Calculations on Al/Ir(111) surface alloy with 0.25 ML Al in the top layer with RPBE (remark: the added element's arrangement is assumed) yield an E$_{vac}$ − E$_F$ of 5.09 eV.

Calculations on a (111) slab of cubic RhAl [Pm$\bar{3}$m] (15.5 Å thick slab, stepped cut, 4.21 × 7.29 Å surface cell) with DFT (r2SCAN) yield an E$_{vac}$ − E$_F$ of 4.69 eV.

With DFT (r2SCAN), we obtain for a (01$\bar{1}$2) slab of hexagonal Be [P6$_3$/mmc] (relaxed 1×1 slab, 15.8 Å thick, cleaved across a 0.44 Å interlayer gap) an E$_{vac}$ − E$_F$ of 4.94 eV. Experimentally, Be (hcp, P63/mmc) has a work function of 4.98 eV.

Calculations on the (201) surface of TiSi [Pnma] (outer planes as cut: Ti/Ti/TiSi/Si at depths of 0.0/0.1/0.7/1.3 Å, axes: 6.5 × 3.6 × 5.0 Å) with RPBE//rev-vdW-DF2 (remark: not checked against measurements) yield an E$_{vac}$ − E$_F$ of 3.25 eV.